When a ferroelectric o-phase (Pca21) Hf0.5Zr0.5O2 (001) layer between two grounded Ti-terminated TiN (111) contacts (8 cation planes thick, ordered alloy, rock-salt TiN strained to fit the film, abrupt single-domain model, polarization counted from cubic fluorite, with 1 O added for each outermost cation at its top interface, polarized away from the top interface) is calculated with TASK on r2SCAN+rVV10 geometries (remark: not checked against measurements; the film became distorted at an interface; the reference film became distorted at an interface), the n-type Schottky barrier shift at the top interface with respect to the stoichiometric case is 0.70 eV. We ran r2SCAN+rVV10 on a slab model of the monoclinic HfO2 (011) surface (P21/c, free-standing, 8 cation layers) (double-sided H2O adsorption, 5 per side per 37 Å² cell) (remark: not checked against measurements) and found that its mean cation Bader charge QB in cation layer 1 from the surface, averaged over the upper and lower faces is 2.68 e, its mean cation Bader charge QB in cation layer 2 from the surface, averaged over the upper and lower faces is 2.65 e, its mean cation Bader charge QB in cation layer 3 from the surface, averaged over the upper and lower faces is 2.65 e and its mean cation Bader charge QB in cation layer 4 from the surface, averaged over the upper and lower faces is 2.65 e.